Simulation summary

Cl/Cu(111) at a coverage of 18.2 atoms/nm², recoil ejection of Cl from the surface, 4.337 eV primary knock-on atom Cl in the topmost position, 2 Cl–Cu bonds to the slab, directed along the normal toward vacuum, 0.66 nm² cell, 0 K, one simulation by r2SCAN molecular dynamics → kinetic energy of Cl along the surface normal at t = 10.64 fs 3.69 eV, kinetic energy of Cl along the surface normal at t = 23.57 fs 2.55 eV, kinetic energy of Cl along the surface normal at t = 39.36 fs 1.62 eV, kinetic energy of Cl along the surface normal at t = 58.95 fs 1.04 eV, kinetic energy of Cl along the surface normal at t = 78.18 fs 0.80 eV